Computed values

[DFT (PBEsol)] amorphous InGaZnO4 surface model (OH coverage = 6.9 nm⁻²), band of the Si-O stretch of O bonded to Ga and Si (mixed with the Ga-O stretch of O bonded to Ga and Si; one mode per cell) at the reacting site after the step O-H* + SiMe3(NMe2) → O-SiMe3* + HNMe2, 1.2 nm² per periodic cell (remark: not checked against measurements; one small patch, and a learned potential made the glass; the product may have lower forms): infrared intensity I⊥ (per cell, field perpendicular to the surface plane) = 97 km/mol
[RPBE ΔSCF on r2SCAN+rVV10 geometries] clean Cu(111) surface, Ru atom (bonded to 8 C, and to Cu of the surface) of intact adsorbed RuCpEt(CO)2, adsorbed at an areal density of 1.14/nm² (remark: not checked against measurements; less sure for a transition metal in a compound): core-level Ru 3d5/2 binding-energy shift (relative to Ru bonded to 8 C in gaseous RuCpEt(CO)2, after adding the adsorbate-free surface's work function) = -1.78 eV
[HSE06 on r2SCAN+rVV10 geometries] polar orthorhombic ZrO2 (space group 29) with cation-site Al at 12.5% and compensating O vacancies on 3.12% of the O sublattice, lattice-matched to the polar phase's (001) plane under 0% biaxial strain, own minimum-energy orientation, cation disorder from a single Zr28Al4O62 SQS (remark: not checked against measurements; the best-oriented polar phase is strongly distorted): E − E(monoclinic film) = 33.8 meV per formula unit
[r2SCAN+rVV10] one C atom on free-standing graphene with a six-atom hole (one ring) (remark: r2SCAN+rVV10 missed the one such barrier measured; the atom falls into the opening, which then holds it; leaving the opening costs more; changing places with one of the sheet's atoms may be far easier): penetration barrier through the sheet from the landing site = 0.00 eV